Simulation summary

crystal, space group, system, theory, N-N distance (in the most stable configuration found) [Å]
Rh, Fm-3m, "N-N pair (interstitial N), 108-site supercell", r²SCAN, 4.66